Calculated properties

We ran SevenNet-0 (machine-learned potential) on Li3ZnSn [R3m] and found that its formation energy is -0.3 eV/atom.
When Sb2Y3Al3N8 [#6] is calculated with PET-OMat-S+D3(BJ) (machine-learned potential), the formation energy is -1.0 eV/atom.
When ordered ZnSn0.5Si0.5N2 [#7] is calculated with DFT (PBEsol), the formation energy is -0.4 eV/atom.
We ran DFT (PBEsol) on ordered Cd0.5Zn0.5Se0.5Te0.5 [#156] and found that its formation energy is -0.5 eV/atom.